crystal; symmetry; case; functional; result
AgBaLaSeTe2; Cmcm; for T = 300 K; r2SCAN+rVV10; "κ_L 1.7 W m-1 K-1; κ_lat without phonon-isotope scattering 1.7 W m-1 K-1; lattice contribution to the thermal conductivity with 100 nm grains 1.2 W m-1 K-1; lattice thermal diffusivity α_L 1.4 mm²/s; C_V 1.27 MJ/(m³ K); mode-heat-capacity-weighted average anharmonic linewidth as a percentage of frequency 2.3"
F3MoNa3O3; R3; for T = 300 K; r²SCAN; "lattice contribution to the thermal conductivity parallel to a 2.2 W m-1 K-1; LTC along the b-axis 2.2 W m-1 K-1; lattice thermal conductivity κ_l in the c direction 1.8 W m-1 K-1"
InAlTeO6; P-31c; at 300 K; r²SCAN; "κ_L 16 W m-1 K-1; κ_lat without phonon-isotope scattering 16 W m-1 K-1; lattice contribution to the thermal conductivity with 100 nm grains 8.7 W m-1 K-1; lattice thermal diffusivity α_L 6.0 mm²/s; C_V 2.62 MJ/(m³ K); mode-heat-capacity-weighted average anharmonic linewidth as a percentage of frequency 0.79"
ordered W0.5Mo0.5Se2; P-6m2; for T = 300 K; r2SCAN+rVV10; "lattice contribution to the thermal conductivity parallel to a 52 W m-1 K-1; LTC along the b-axis 52 W m-1 K-1; lattice thermal conductivity κ_l in the c direction 1.4 W m-1 K-1"